First-principles data

Li4RhO4 (I4/m)
functional: SevenNet-l3i5 (machine-learned potential)
stiffness matrix element C44: 24.32 GPa
Poisson's ratio from the Hill-averaged bulk and shear moduli: 0.320
polycrystalline longitudinal sound velocity: 5.073 km/s
polycrystalline transverse sound velocity: 2.609 km/s
elastic Debye temperature θD: 393.7 K